First-principles data

Calculations on orthorhombic Sc3Al (Immm, No. 71) with r²SCAN yield a reflectance at 450 nm of 50 %, a reflectance at 550 nm of 57 %, a reflectance at 633 nm of 53 % and a reflectance at 650 nm of 52 %. Calculations on orthorhombic Sr2CaRh2 (Immm, No. 71) with r²SCAN yield a reflectance at 450 nm of 44 %, a reflectance at 550 nm of 45 %, a reflectance at 633 nm of 44 % and a reflectance at 650 nm of 45 %. With r²SCAN, we obtain for orthorhombic NpSiH (Cmcm, No. 63) a reflectance at 450 nm of 41 %, a reflectance at 550 nm of 42 %, a reflectance at 633 nm of 46 % and a reflectance at 650 nm of 46 %. Calculations on Zr6In2C (P4/mmm) with r²SCAN yield a reflectance at 450 nm of 54 %, a reflectance at 550 nm of 51 %, a reflectance at 633 nm of 52 % and a reflectance at 650 nm of 51 %.